Calculated properties

| Formula | System | Functional | Remark | log10 of the uptake rate on NiSi(010) over that on SiO2 at 250 °C |
|---|---|---|---|---|
| bare NiSi(010), in the setting Pnma, whose b is the shortest axis versus amorphous SiO2 with 4.1 OH per nm² | initial uptake of MoCl5 after the inhibitor (dimethylamino)trimethylsilane (100 Pa; a full layer wherever it stays), precursor pressure of 10 Pa | transition-state theory on optB88-vdW//r2SCAN+rVV10 (no better than guessing on published processes) | r2SCAN+rVV10 missed its lab check on sticking probabilities; first steps on ideal surfaces, not a film's selectivity; one patch of a glass that a learned potential made; the slab has a lower form; this approach missed its lab check on selectivity; uptake on NiSi(010) may be too high | 13.7 |